Computed values

stishovite (silica) by BKS (force field) → ΔE (vs. C2221 phase) -118.6 meV per atom